Simulation summary

P63mc 4H-SiC with 1.56% substitution of C by Cd (7.6×10²⁰ cm⁻³), uncharged dopants in a regular array, each on a hexagonal site next to 4 silicon atoms, r2SCAN lattice as before doping, 3m symmetry at the dopant, SOC ignored | DFT (r2SCAN) (remark: not checked against measurements) | theoretical mean energy of the majority-spin Cd p level in the gap above the valence band edge 1.60 eV | theoretical majority-spin Cd p gap-level bottom above the VBM 1.37 eV | theoretical top of the majority-spin Cd p impurity band in the band gap, measured from the valence band maximum 1.87 eV | degree of filling of the majority-spin cadmium p level in the forbidden gap 100 % | fraction on the cadmium atom of the majority-spin Cd p level in the gap 29 %